r2SCAN+rVV10 gives KCr2F7 (Cmmm) (remark: not the ground state) a calculated energy gap of 1.1 eV.

rMGGAC gives TaW₂S₄Se₂ (P3m1) a density of electronic states g(E) within roughly 0.2 eV on either side of the Fermi level of 0.265 states/eV per atom.

r2SCAN+D3(BJ) predicts that BiSb₅Te₉ (P3m1) has a ΔEf of -0.2 eV atom⁻¹.

r2SCAN gives BaZnBi₂ (I4/mmm) a density of electronic states g(E) within roughly 0.2 eV on either side of the Fermi level of 0.132 states/eV per atom.